* bilayer Mn2NiSe4: r2SCAN+rVV10 (remark: this method failed a lab check: work of separation) work of separation 0.429 J/m²
* scandium (0001)/silica (111) (α-cristobalite type): r2SCAN+rVV10 (remark: this method failed its lab check) work of separation 1.75 J/m², work of adhesion (at most twice the metal's surface energy) 1.75 J/m², contact angle 82 degrees